Simulation summary

Compound; Symmetry; Theory; Result
CaCu3Ir4O12; Im-3; r2SCAN meta-GGA; "nearest neighbours (Cu–O) 1.92 Å; nearest neighbours (Ir–O) 2.00 Å; nearest neighbours (Ca–O) 2.62 Å"
W4ZrO12; I4/mmm, #139; r2SCAN+U; "nearest neighbours (W–O) 1.90 Å; nearest neighbours (Zr–O) 2.23 Å"